Computed values

Q: What does ωB97X-D3(BJ) give for gaseous NCl⁺ (doublet, cation of: nitrogen monochloride)?
A: The N-Cl internuclear distance is 1.482 Å.